Calculated properties

PBE+SOC gives TaW2Mo (F-43m) a density of states within about 0.2 eV of the Fermi level of 0.426 states/eV per atom and a mean Fermi velocity of 6.965 10⁵ m/s.